Computed values

HSE06 run on Ga1 Ir1 Mg1 Ru1 (F-43m, cubic), on the lattice of MgRuIrSn finished: electronic density of states near the Fermi level (within about 0.2 eV) = 0.594 states/eV per atom, avg. Fermi velocity vF = 6.951 10⁵ m/s
HSE06 run on Mn1 Ta3 (Cmmm, orthorhombic), on the lattice of W3Mn finished: electronic density of states near the Fermi level (within about 0.2 eV) = 0.625 states/eV per atom, avg. Fermi velocity vF = 6.042 10⁵ m/s
HSE12 run on Cu1 Rh1 (P4mm, tetragonal) finished: electronic density of states near the Fermi level (within about 0.2 eV) = 0.610 states/eV per atom
SCAN+rVV10 run on Bi1 Mg2 N1 (R-3m, rhombohedral) finished: electronic density of states near the Fermi level (within about 0.2 eV) = 0.138 states/eV per atom
SCAN run on Sc3RuGa2Al3 (P-62m) finished: electronic density of states near the Fermi level (within about 0.2 eV) = 0.493 states/eV per atom
r2SCAN+D3(BJ)-ATM run on β-Ti3Au (Pm-3n) finished: electronic density of states near the Fermi level (within about 0.2 eV) = 0.883 states/eV per atom
SCAN run on As3 B2 Ga1 (P3m1, trigonal), on the lattice of GaB2P3 finished: electronic density of states near the Fermi level (within about 0.2 eV) = 0.070 states/eV per atom
LDA run on In4 N1 Sb3 (Amm2, orthorhombic) finished: electronic density of states near the Fermi level (within about 0.2 eV) = 0.316 states/eV per atom